r2SCAN ΔSCF on r2SCAN+rVV10 geometries run on α-cristobalite SiO2(101) slab terminated by 2.4 Me3SiO and 2.4 OH groups per nm² of surface, O atom (in a molecule with no bond to the surface; bonded to H and O; donating an H bond to O; one of 2 alike) of intact adsorbed H2O2, θ = 0.61 nm⁻² (remark: its lab check passed, but had no case like this; one of several forms of this termination; at best metastable, as a reacted form is lower; less sure, as electrons probably drifted into a level that the hole pulls down) finished: core-level O 1s binding energy (from the vacuum level of the adsorbate-free surface, calibrated to one measured line) = 538.42 eV, core-level O 1s binding-energy shift (relative to the substrate's own line) = 1.15 eV, final-state (screening) part of the O 1s shift (relative to the substrate's own line) = 0.23 eV
PBEsol ΔSCF on r2SCAN+rVV10 geometries run on clean amorphous Al2O3, O atom (in C5H7O2; bonded to C, and to Al of the surface; one of 2 alike) of reacted acetylacetone (enol) (split into C5H7O2 (on Al) and H (on O)), θ = 0.90 nm⁻² (remark: one small patch, and a learned potential made the glass; other products may be lower) finished: core-level O 1s binding energy (from the vacuum level of the adsorbate-free surface, calibrated to one measured line) = 538.26 eV, core-level O 1s binding-energy shift (relative to the substrate's own line) = 1.37 eV
PBEsol ΔSCF on r2SCAN+rVV10 geometries run on fluorinated monoclinic HfO2(001) surface with 7.6 bridging F atoms per nm², O atom (in C6H15O3Si; bonded to C and Si, and to Hf of the surface) of reacted Si(OEt)4 (split into C6H15O3Si (on Hf and O) and C2H5O (on Hf)), θ = 0.95 nm⁻² (remark: its lab check passed, but had no case like this; one of several forms of this termination; the surface is metastable, as it has a lower form; other products may be lower) finished: core-level O 1s binding energy (from the vacuum level of the adsorbate-free surface, calibrated to one measured line) = 538.64 eV, core-level O 1s binding-energy shift (relative to the substrate's own line) = 2.13 eV
HSE06 ΔSCF on r2SCAN+rVV10 geometries run on hydroxylated monoclinic ZrO2(001), with 7.5 bridging OH per nm², O atom (in C5H7O2; bonded to C, and to Zr of the surface) of reacted acetylacetone (enol) (split into C5H7O2 (on Zr) and H (on O)), coverage 0.93 per nm² (remark: its lab check passed, but had no case like this; other products may be lower) finished: core-level O 1s binding energy (from the vacuum level of the adsorbate-free surface, calibrated to one measured line) = 536.22 eV, core-level O 1s binding-energy shift (relative to the substrate's own line) = 1.17 eV
r2SCAN ΔSCF on r2SCAN+rVV10 geometries run on adsorbate-free Ir(111), O atom (in O3Ru; bonded to Ru, and to Ir of the surface; one of 2 alike) of the adsorbed product of the step RuO4 → RuO3* + O*, θ = 0.98 nm⁻² (remark: its lab check passed, but had no case like this; the product may have lower forms) finished: core-level O 1s binding energy (from the Fermi level, calibrated to one measured line) = 529.66 eV
PBEsol ΔSCF on r2SCAN+rVV10 geometries run on clean β-Ga2O3(010) slab, O atom (in OH; bonded to H, and to 2 Ga of the surface) of the adsorbed product of the step H2O → OH* + H* (H2O dissociates at a bond to H), θ = 0.73 nm⁻² (remark: its lab check passed, but had no case like this; the surface is metastable, as it has a lower form; the product may have lower forms) finished: core-level O 1s binding energy (from the vacuum level of the adsorbate-free surface, calibrated to one measured line) = 538.29 eV, core-level O 1s binding-energy shift (relative to the substrate's own line) = 1.86 eV
r2SCAN ΔSCF on r2SCAN+rVV10 geometries run on bare W(110), O atom (in CH3O; bonded to C, and to W of the surface) of reacted Si(nPr)(OMe)3 (split into C5H13O2Si (on W) and CH3O (on W)), coverage 0.67 per nm² (remark: its lab check passed, but had no case like this; other products may be lower) finished: core-level O 1s binding energy (from the Fermi level, calibrated to one measured line) = 531.01 eV
HSE06 ΔSCF on r2SCAN+rVV10 geometries run on amorphous Ta2O5 with 4.7 OH groups/nm², O atom (in C4H13N2OTi; bonded to H and Ti; donating an H bond to O) of the adsorbed product of the step O-Ti(NMe2)3* + H2O → O-Ti(NMe2)2(OH)* + HNMe2 (earlier: Ti(NMe2)4 binds at O-H and loses NMe2 as HNMe2), θ = 0.79 nm⁻² (remark: its lab check passed, but had no case like this; one small patch, and a learned potential made the glass; the surface is metastable, as it has a lower form; the product may have lower forms) finished: core-level O 1s binding energy (from the vacuum level of the adsorbate-free surface, calibrated to one measured line) = 535.68 eV, core-level O 1s binding-energy shift (relative to the substrate's own line) = 0.36 eV
HSE06 ΔSCF on r2SCAN+rVV10 geometries run on hydroxylated h-La2O3(0001) with 10.0 OH nm⁻², surface O atom (bonded to H and 2 La, and to Zr of the adsorbate; 0.1 Å above the adsorbate-free surface's top heavy atom) beside the adsorbed product of the step O-H* + Zr(NMe2)4 → O-Zr(NMe2)3* + HNMe2, θ = 0.83 nm⁻² (remark: its lab check passed, but had no case like this; one of several forms of this termination; the surface is metastable, as it has a lower form; the product may have lower forms; a little less sure, as it converged slowly) finished: core-level O 1s binding energy (from the vacuum level of the adsorbate-free surface, calibrated to one measured line) = 534.73 eV
r2SCAN ΔSCF on r2SCAN+rVV10 geometries run on p(2×1)-O/Mo(110) (0.5 ML, threefold hollow), O atom (bonded to Mo, and to 3 Mo of the surface) of intact adsorbed MoOCl4, θ = 0.89 nm⁻² (remark: its lab check passed, but had no case like this; partly dissociated, with a bond stretched by over 18%; at best metastable, as a reacted form is lower) finished: core-level O 1s binding energy (from the Fermi level, calibrated to one measured line) = 530.66 eV
PBEsol ΔSCF on r2SCAN+rVV10 geometries run on bare Si0.5Ge0.5(100) in the p(2×2) buckled-dimer reconstruction, O atom (in OH; bonded to H, and to Si and Ge of the surface) of reacted H2O2 (split into OH (on Ge and Si) and OH (on Si)), θ = 0.82 nm⁻² (remark: one random arrangement of the alloy; other products may be lower) finished: core-level O 1s binding energy (from the vacuum level of the adsorbate-free surface, calibrated to one measured line) = 538.04 eV
r2SCAN ΔSCF on r2SCAN+rVV10 geometries run on OH-terminated anatase TiO2(001) (4.7 terminal OH nm⁻²), surface O atom (bonded to H and Ti, and to Ti of the adsorbate; donating an H bond to O; 0.3 Å below the adsorbate-free surface's top heavy atom) beside the adsorbed product of the step O-TiF3* + H2O → O-TiF2(OH)* + HF (earlier: TiF4 binds at O-H and loses F as HF), θ = 0.78 nm⁻² (remark: its lab check passed, but had no case like this; the real surface's full reconstruction is left out; the product may have lower forms) finished: core-level O 1s binding energy (from the vacuum level of the adsorbate-free surface, calibrated to one measured line) = 536.60 eV, core-level O 1s binding-energy shift (relative to the substrate's own line) = 0.95 eV, initial-state part of the O 1s shift (relative to the substrate's own line) = -0.09 eV, final-state (screening) part of the O 1s shift (relative to the substrate's own line) = 1.04 eV